Simulation summary

Within PBEsol, NiCu (P-6m2, hexagonal) (remark: doubtful) is found to have a DOS near EF (about ±0.2 eV) of 0.829 states/eV per atom.
Within PBE, Cr2Tl (I4/mmm, tetragonal) ([001] axis strained uniaxially by +0.5%) is found to have a DOS near EF (about ±0.2 eV) of 0.972 states/eV per atom, a ⟨vF⟩ of 2.901 10⁵ m/s, a total energy per atom referenced to zero strain of 0.037 meV per atom and a uniaxial stress (+ tensile, − compressive) of 0.269 GPa.